Calculated properties

| formula | symmetry | case | method | E_surf [J m-2] |
|---|---|---|---|---|
| La2W19O57 | P-1 | (1 1 -1)-oriented surface | r2SCAN | 1.19 |